DFT results

crystal	space group	case	method	result
SrAu$_2$Al$_3$	No. 191	-	DFT (r2SCAN)	mean density of states in a window of roughly ±0.4 eV centred on E$_F$ 0.321 states/eV per atom; max. Γ phonon freq. (computed cell) 361.3 cm^-1
NaRhGa	No. 129	-	DFT-PBEsol	lowest optical-branch frequency at the BZ center (negative for an imaginary mode) 99.95 cm^-1
AgZnSO$_4$F	No. 15	at the lattice parameters of NaZnSO$_4$F	evGW@r2SCAN	calculated E$_g$ 6.56 eV
AgInSiSe$_4$	No. 82	-	DFT (r2SCAN)	calculated smallest direct gap 1.779 eV